Q: What does r²SCAN+rVV10 give for a surface Hf atom (bonded to 4 O and 2 F, and to O of the adsorbate; 1.0 Å below the adsorbate-free surface's top heavy atom) beside intact adsorbed MeOH on fluorinated monoclinic HfO₂(001) surface with 7.6 bridging F atoms per nm² (areal coverage of 0.95 per square nanometer) (remark: one of several forms of this termination; the surface is metastable, as it has a lower form)?
A: The shortest Hf–O bond length is 1.94 Å, the Hf-O bond length (max) is 2.26 Å, the shortest Hf–F bond length is 2.10 Å, the Hf-F bond length (max) is 2.17 Å and the substrate–adsorbate bond distance d(Hf–O) is 2.24 Å.